* an extra C atom in amorphous TiSi, mean over cells, without zero-point energy: r2SCAN (remark: not checked against measurements; a learned potential made the glass) solution energy at the most stable site (per atom, from diamond) -0.77 eV
* hydroxylated monoclinic HfO2(-111) with 2.3 × 10¹⁴ terminal and 2.3 × 10¹⁴ bridging OH cm⁻², after adsorbing 6.1 × 10¹⁴ HCl cm⁻², reaction HCl(g) → HCl(surface, split or whole), 1.31 nm² supercell: HSE06//r²SCAN+rVV10 (remark: not checked against measurements) coverage-averaged reaction energy, 0 → this coverage -1.05 eV, average ΔE of reaction over the coverage range from 4.6 per nm² to the present coverage -0.24 eV
* polar dissociation of an isolated C2F5Br molecule to C2F5⁺ and Br⁻ by electron impact, parent molecule: bromopentafluoroethane: r²SCAN-D4//ωB97X-D3(BJ) (remark: not checked against measurements) thermochemical threshold at 0 K 8.81 eV
* tetragonal MoSi2 [I4/mmm, tetragonal], Cr-for-Mo substitution (Cr_Mo): r²SCAN + defect scattering theory (remark: not checked against measurements; only the initial slope, as a whole at.% may add far less; may not be converged with the cell's size) direction-averaged residual resistivity per atomic percent in the dilute limit 2.06 μΩ cm per at.%, a-axis residual resistivity per atomic percent in the dilute limit 2.82 μΩ cm per at.%, c-axis residual resistivity per atomic percent in the dilute limit 0.519 μΩ cm per at.%
* V_O filled by one H in amorphous InGaZnO4 (cooling rate = 270 K/ps), charge +1, H coordinated by Ga at 1.66 Å and In at 2.31 Å, nearest-neighbour O of H at 2.62 Å: r2SCAN (remark: a learned potential made the glass; this method's wavenumbers just missed their lab check) highest harmonic wavenumber of H 1477 cm-1, Bader charge of H -0.47 e
* amorphous oxide of Ga and Zn in the atomic ratio 2:1, O atom (bonded to 2 Ga and 1 Zn; 3.49 Å from the defect) at interstitial H (charge -1; as a hydroxyl; nearest metals Ga at 2.5 Å, Ga at 2.5 Å, Zn at 2.9 Å, Ga at 3.0 Å and Ga at 3.2 Å): HSE06 on r²SCAN geometries (remark: such values missed their lab check; a learned potential made the glass; metals trap two of the electrons, and in HSE06 such forms are almost never as stable as charge +1; includes a lasting rearrangement of the glass) ¹⁷O C_Q 4.84 MHz
* lutetium-doped wurtzite AlN (16.7% of cation sites), stress-free, one Al40Lu8N48 SQS, homogeneous ferroelectric reversal along the path through the layered-hexagonal nonpolar reference: HSE06 on r²SCAN+rVV10 geometries theoretical band gap Eg (at the transition state) 3.59 eV
* gaseous trisilylamine (SiH3(NSi2H6)), Si atom (bonded to 3 H and N; one of 3 alike), molecule in vacuo: RPBE ΔSCF on r²SCAN+rVV10 geometries Si 2p3/2 core ionization energy (vacuum-level reference, calibrated using one measured peak) 107.08 eV, Si 2p3/2 binding energy shift relative to Si bonded to 4 H in gas-phase SiH4 -0.02 eV
* Sb + La system (two neutral atoms in free space), lowest-energy electronic solution found, vs. two non-interacting atoms: scalar-relativistic ωB97M-V (remark: not checked against measurements) pair interaction energy at an interatomic distance of 0.8 Å 775.3 eV, pair interaction energy at an interatomic distance of 0.9 Å 494.4 eV, pair interaction energy at an interatomic distance of 1 Å 320.2 eV, pair interaction energy at an interatomic distance of 1.1 Å 213.5 eV, pair interaction energy at an interatomic distance of 1.2 Å 146.3 eV, pair interaction energy at an interatomic distance of 1.3 Å 102.0 eV
* wurtzite GaN with Mg on 8.33% of the cation sites and O on 8.33% of the anion sites, stress-free, one quasi-random Ga44Mg4N44O4 cell: r²SCAN+rVV10 volume per cation site 22.79 Å^3, ratio of the c to the a lattice parameter 1.624, u_avg (wurtzite internal parameter) 0.3777
* Ru(0001)-(2×2) with 0.25 ML of O in hcp sites, N atom (bonded to 2 C and Hf, and to Ru of the surface; one of 2 alike) of intact adsorbed Hf(NMe2)4, 0.99 nm⁻² coverage: PBEsol ΔSCF on r²SCAN+rVV10 geometries (remark: not checked against measurements) work-function-corrected N 1s BE shift (adsorbate-free surface Φ added) relative to N bonded to 2 C and Hf in gas-phase TDMAHf -0.01 eV
* SiMe3(NMe2) adsorbed on bare TiN(100), coverage 0.86 per nm², intact: vdW-DF2 (remark: the same calculation in r2SCAN+rVV10 missed its lab check) adsorption energy, negative when adsorption is favourable -0.77 eV
* SiCl4 adsorbed on amorphous SiO2 with 2.1 OSiMe3 and 2.1 OH per nm², coverage 0.69 per nm², intact: r²SCAN+rVV10 (remark: one small patch, and a learned potential made the glass) surface deformation energy 0.07 eV, adsorbate deformation energy 0.00 eV, E_int between the deformed adsorbate and surface -0.52 eV, nonlocal dispersion contribution to the adsorption energy -0.38 eV, ΔZPVE upon adsorption 0.01 eV, highest harmonic wavenumber of the adsorbate 619 cm-1
* perovskite SrTiO3 with 3 Ba for Sr in 4 formula units, lowest arrangement found, (111) film at -2% biaxial strain, space group Pm, pseudocubic axes a ≤ b ≤ c, single domain at 0 K and fixed strain: PBEsol (remark: the same calculation in r2SCAN+rVV10 missed its lab check; functionals disagree over twofold along one direction; functionals disagree on how polar it is; for one orientation of the dopants; the cell is polar, so this may be a frozen ferroelectric's response; omits the quantum motion that keeps real SrTiO3 non-polar) average static permittivity ⟨εs⟩ 101, static out-of-plane permittivity 81.3, εa(0) 106, static permittivity in the b direction 99.0, static dielectric tensor component εcc 99.0
* alpha-Al2O3 [R-3c], C on Al's site, in its lowest form at each charge: HSE06 (remark: the supercell may bias an open shell's anisotropy; not checked against measurements) dE_f/dε for biaxial strain in the (001) plane, tension positive, q = 0 151 meV/%, dE_f/dε (uniaxial stress ∥ [100], tensile ε > 0, q = 0) 53 meV/%
* the gas-phase reaction InMe3(NCMe) → InMe3 + MeCN, NCMe: acetonitrile: CCSD(T)//PBE0-D3(BJ) reaction enthalpy for bond cleavage at 298 K 43.0 kJ mol⁻¹
* bare W(110), reaction AlMe3 → AlMe2* + Me* (AlMe3 = trimethylaluminium) at a full inhibitor layer of bis(dimethylamino)dimethylsilane (bound by SiMe2(NMe2)2 → SiC4H12N* + C2H6N*; 1.3 per nm²), less one molecule per cell,, 1.48 nm² cell: optB88-vdW//r²SCAN+rVV10 (remark: not checked against measurements; from a constrained structure, not a true saddle) apparent activation energy relative to the separated reactants -1.59 eV, activation energy Ea referenced to the adsorbed state 0.29 eV
* the gas-phase dissociative electron attachment e⁻ + GaHMe2 → GaHMe + CH3⁻: B2GP-PLYP-D3(BJ)//ωB97X-D3(BJ) (remark: not checked against measurements) thermochemical threshold at 0 K 3.24 eV
* dissociative electron attachment to gas-phase Si(OH) giving Si⁻ + OH: B2GP-PLYP-D3(BJ)//ωB97X-D3(BJ) (remark: not checked against measurements) thermochemical threshold at 0 K 3.77 eV
* a single Al adatom on Au(111): r²SCAN+rVV10 energy change upon incorporation by exchange with a surface atom -0.498 eV
* clean Si(001)-(2×1) with one P atom in the nearest equivalent top-layer site not bonded to the reaction site, reaction BH3(g) → BH2* + H* (dissociative adsorption) at the two atoms of one dimer (bare Si and bare Si), 2.36 nm² supercell: r²SCAN+rVV10 difference in zero-point energy between the transition state and the adsorbed state -0.04 eV, zero-point energy correction to the transition-state energy relative to the separated reactants 0.06 eV, zero-point energy correction to the adsorption energy before reaction 0.10 eV, zero-point correction to ΔE_rxn, from the separated reactants to the product 0.07 eV
* gas-phase insertion reaction of SiCl2 with TiI4 giving Ti(SiCl2I)I3: PBE0-D3(BJ)//ωB97X-D3(BJ) (remark: the same calculation in ωB97M-V missed its lab check on transition metals' reaction enthalpies; a species has a lower, rearranged form) 298 K reaction enthalpy -89.7 kJ mol⁻¹
* gas-phase dissociative electron attachment e⁻ + Zn(Me-amd)2 → Zn(Me-amd) + Me-amd⁻, Me-amd: N,N'-dimethylacetamidinato: B2GP-PLYP-D3(BJ)//ωB97X-D3(BJ) (remark: not checked against measurements) thermochemical threshold at 0 K 2.05 eV
* tetragonal (P42/nmc) ZrO2 doped with Ca on 3.12% of the cation sites, with compensating vacancies on 1.56% and uncompensated vacancies on 1.56% of the O sites, 0 GPa, Zr31CaO62 quasirandom supercell, single configuration: r²SCAN+rVV10 (remark: this method missed its lab check) energy difference from the polar Pca2_1 phase, E − E(Pca2_1) 10.7 meV per formula unit
* NH2- and H-passivated Si(100)-2×1 (one of each per dimer, NH2 lining one side of the row and H the other), Cl atom (bonded to Hf; one of 4 alike) of intact adsorbed HfCl4, 0.85 nm⁻² coverage: r²SCAN+rVV10 bond length d(Cl-Hf) 2.36 Å, height z (z = 0 at the top heavy atom of the adsorbate-free surface) 3.0 Å
* gas-phase reaction BiH2Et → BiH2 + Et: a collision-limit estimate on ωB97M-V//PBE0-D3(BJ) (remark: not checked against measurements) maximum possible log10 k∞ at 200 °C, k∞ in s⁻¹ -1.8, maximum possible log10 k∞ at 300 °C, k∞ in s⁻¹ 1.8, maximum possible log10 k∞ at 400 °C, k∞ in s⁻¹ 4.3
* dangling bond on a Si atom with two Si-Ge bonds and one Si-O bond near the interface of a HfO2/SiO2 gate stack on Si0.75Ge0.25(001) pseudomorphically strained to Si, 0.4 Å into the Si0.75Ge0.25 from interface 4, the lower (001) face of Si0.75Ge0.25 against SiO2, total charge 0, reaction: Si-H + HF → Si-F + H2: r2SCAN (remark: one path at one site in one model; the products have a lower arrangement; only H's modes are counted; not checked against measurements) ZPE correction to the forward barrier (H) -0.130 eV, zero-point correction to the forward migration or reaction barrier for ²H -0.092 eV, zero-point correction to the reverse barrier with hydrogen 0.011 eV, ZPVE correction to the reverse reaction barrier with D 0.008 eV, zero-point vibrational energy (ZPVE) correction to the energy of reaction, with H -0.141 eV, ΔE_ZPE (reaction, D) -0.099 eV
* alpha-Ga2O3, P-for-O substitution (P_O): DD-RSH-CAM (remark: this method missed its lab check) highest thermodynamically stable charge state 7 e, lowest stable charge state -1 e
* the gas-phase reaction MgCp(OiPr) → MgCp + OiPr: a collision-limit estimate on ωB97M(2)//PBE0-D3(BJ) (remark: not checked against measurements) maximum possible log10 k∞ at 200 °C, k∞ in s⁻¹ -25.6, maximum possible log10 k∞ at 300 °C, k∞ in s⁻¹ -18.0, maximum possible log10 k∞ at 400 °C, k∞ in s⁻¹ -12.6
* gas-phase oxidative addition Mo(CH2CHCH2)Cp(CO) + NH3 → MoH(CH2CHCH2)(NH2)Cp(CO): transition-state theory with Eckart tunneling on ωB97M-V//ωB97X-D3(BJ) (remark: this method missed its lab check on rates; may be far slower at low pressure) log10 of the per-collision reaction probability at 100 °C in the high-pressure limit -10.6, log10 of the per-collision reaction probability at 200 °C in the high-pressure limit -9.5, log10 of the per-collision reaction probability at 300 °C in the high-pressure limit -8.7, log10 of the per-collision reaction probability at 400 °C in the high-pressure limit -8.0
* the gas-phase ligand exchange Rh(C2H4)2Cp + Al(CH3)3 → Rh(C2H4)2(CH3) + Al(CH3)2Cp: PBE0-D3(BJ)//ωB97X-D3(BJ) (remark: not checked against measurements) TS enthalpy at 298 K relative to separated reactants (singlet pathway, step 2 of 2) 69.5 kJ mol⁻¹
* vapor-phase ligand metathesis of IrCl3 with Zn(C2H5)2 giving Ir(C2H5)Cl2 and Zn(C2H5)Cl: transition-state theory with Eckart tunneling on ωB97M-V//ωB97X-D3(BJ) (remark: not checked against measurements; overstated, as the saddle lies below the reactants; strong spin-orbit coupling is left out) log10 of the high-pressure-limit rate constant (cm³ molecule⁻¹ s⁻¹) at 100 °C -9.6, log10 of the high-pressure-limit rate constant (cm³ molecule⁻¹ s⁻¹) at 200 °C -9.6, log10 of the high-pressure-limit rate constant (cm³ molecule⁻¹ s⁻¹) at 300 °C -10.1, log10 of the high-pressure-limit rate constant (cm³ molecule⁻¹ s⁻¹) at 400 °C -10.8